the reaction CH2C(O)CHC(C)O* + O* → CHC(O)CHC(C)O* + OH* on Mo(111) / optB88-vdW//rev-vdW-DF2 (remark: the same calculation in rev-vdW-DF2 missed its lab check) / activation barrier with respect to the separately adsorbed reactants 1.47 eV
the reaction Ru(acac)2* + O* → Ru(acac)* + CH3C(O)2CHC(CH3)O* on Ru(0001), acac: acetylacetonate / optB88-vdW//rev-vdW-DF2 (remark: the same calculation in rev-vdW-DF2 missed its lab check; only an estimate, as no saddle converged) / activation barrier with respect to the separately adsorbed reactants 2.76 eV